Simulation summary

We ran r2SCAN on interstitial-type N defect near the boundary of non-crystalline Al2O3 on non-crystalline InGaZnO4 (1.1 Å into the amorphous InGaZnO4 from interface 1, bonded to 1 Ga + 2 O at charge +3, bonded to 1 Al + 1 Ga + 1 O + 1 Zn at charge -1) (remark: one site in one model; the glass itself may hold the carrier; a lower electronic state wasn't relaxed; not converged with the cell's size; the same calculation in HSE06 missed its lab check) and found that its transition level above valence band of amorphous InGaZnO4 (+3/+1) is 0.86 eV.